Computed values

We ran MS-PBEl on Al7P2AsSb4 in #160 (on the lattice of Ga7P2AsSb4) and found that its theoretical bandgap energy is 0.87 eV. We ran optB88-vdW on HfTi3C4 in #65 and found that its theoretical bandgap energy is 0.00 eV. We ran HLE16 on V2CoIrSi2 in P-4m2 (+2% uniaxial strain along [110], other dimensions held) (remark: doubtful: the gap is so narrow that the bands may be crossed or inverted) and found that its theoretical bandgap energy is 0.06 eV. When SnInO3 in #162 (-0.8% biaxial strain in the (0001) plane) is calculated with WC, the theoretical bandgap energy is 0.93 eV. We ran HSE06 on C6H18Cr2N12 in #148 (-0.8% uniaxial strain along [1-100]) and found that its theoretical bandgap energy is 4.68 eV. We ran HSE06 on ULi2Se3 in #12 and found that its theoretical bandgap energy is 0.00 eV. We ran N12 on ZnIn2N in #63 (+1.5% uniaxial strain along [100]) and found that its theoretical bandgap energy is 0.00 eV. When V6GeSi in #200 (at 6 GPa) is calculated with r²SCAN+rVV10, the theoretical bandgap energy is 0.00 eV. We ran PBEsol on PbCdSTe in R3m (+1.5% biaxial strain in the (0001) plane) (remark: doubtful: the gap is so narrow that the bands may be crossed or inverted) and found that its theoretical bandgap energy is 0.10 eV. When InLuO3 in #161 (on the lattice of LuBiO3) is calculated with HSE06, the theoretical bandgap energy is 2.81 eV. When CClN in #107 (at 4 GPa) is calculated with optB88-vdW, the theoretical bandgap energy is 4.29 eV. We ran HSE06@PBE on AlInPAs in #25 and found that its theoretical bandgap energy is 1.79 eV. We ran TASK on H6SeSBr2 in #160 (+1% biaxial strain in the (0001) plane) and found that its theoretical bandgap energy is 5.56 eV. We ran r²SCAN0 on SnGeSTe in Pm (+3% uniaxial strain along [010], other dimensions held) and found that its theoretical bandgap energy is 1.68 eV. When PbYbLi in #187 is calculated with SCAN (remark: 4f levels left out), the theoretical bandgap energy is 0.00 eV. When SnNi4Si3 in #35 is calculated with WC, the theoretical bandgap energy is 0.00 eV. We ran MS-B86bl on Ti2Ge in #140 and found that its theoretical bandgap energy is 0.00 eV. When AlCuIrZr in #216 is calculated with HSE06, the theoretical bandgap energy is 0.00 eV. We ran r²SCAN on GaTi4C3 MAX phase (-2% biaxial strain in the (0001) plane) and found that its theoretical bandgap energy is 0.00 eV. When VMgF6 in #12 (+2% biaxial strain in the (100) plane, other dimensions held) is calculated with HSE06 (remark: doubtful), the theoretical bandgap energy is 3.11 eV. When NiPtCoFe in #10 is calculated with LDA, the theoretical bandgap energy is 0.00 eV. We ran r²SCAN on Ca2BiInS5 in Cmc21 and found that its theoretical bandgap energy is 1.93 eV. When TiSrO3 in #87 is calculated with PBEsol, the theoretical bandgap energy is 2.92 eV. As measured, TiSrO3 (perovskite) has a band gap of 3.2 eV (n-type anode, band-gap light photon energy). We ran HSE06 on La3TiO in Pm-3m and found that its theoretical bandgap energy is 0.00 eV. We ran PBEsol on HgEu3STe3 in #160 (+2% biaxial strain in the (11-20) plane) and found that its theoretical bandgap energy is 0.00 eV. When Hf2ZrNiSi4 in Pmm2 is calculated with r²SCAN, the theoretical bandgap energy is 0.00 eV. When SiCl4 in #217 (at 1.5 GPa) is calculated with rVV10, the theoretical bandgap energy is 5.06 eV. When C7H4NiO2S7 in C2/c is calculated with r²SCAN, the theoretical bandgap energy is 0.67 eV. When ZnRu5Hf4 in #123 (at 10 GPa) is calculated with HSE06, the theoretical bandgap energy is 0.00 eV. When Ti7Fe4Co2 in C2/m is calculated with r²SCAN (remark: doubtful), the theoretical bandgap energy is 0.00 eV. We ran LDA on RhHgSi2 in #129 and found that its theoretical bandgap energy is 0.00 eV. We ran HISS on Ru3AgNi2Pt2 in #107 and found that its theoretical bandgap energy is 0.00 eV.